DFT results

Task: estimate the DD-r2SCANH result for BeCd4Se3Te2 (Imm2, no. 44).
Answer: theoretical band gap 1.75 eV

Task: estimate the DFT (r2SCAN) result for Ag3Br4Cu (P-43m, no. 215).
Answer: mean atomic volume 28.2 Å3/atom

Task: estimate the AM05 result for CN2Ta2W (Pm, no. 6).
Answer: DOS within ~0.2 eV of EF 0.148 states/eV per atom

Q: What does PET-OMat-S (machine-learned potential) give for CrRh5 (Cmmm)?
A: The mean atomic volume is 13.7 Å3/atom.